{"compound": "Ti-W-Pd compound Ti3WPd2", "space_group": "Cmmm", "method": "LDA", "volume [Å³/atom]": 14.9}
{"compound": "rubidium lithium calcium telluride RbLiCaTe2", "space_group": "I-4m2", "method": "r²SCAN", "volume [Å³/atom]": 37.3}